First-principles data

orthorhombic stannous chlorophosphate in Ama2, no. 40
functional: DFT (r2SCAN)
remark: signs depend on the cell's orientation
ionic Pockels tensor component r23^ion: -5.35 pm/V
ionic Pockels tensor component r13^ion: -2.34 pm/V
ionic Pockels tensor component r51^ion: 1.34 pm/V
ionic Pockels tensor component r33^ion: -1.15 pm/V
ionic Pockels tensor component r42^ion: -0.18 pm/V

cubic Cd4 Se1 Te3 in P4̄3m, no. 215
functional: r2SCAN and r2SCAN+rVV10
remark: signs depend on the cell's orientation
ionic Pockels tensor component r41^ion: 0.65 pm/V